Calculated properties

- ZrNbReSiO₁₀ [P4₂]: DFT (r2SCAN) computed direct gap Eg^dir 1.17 eV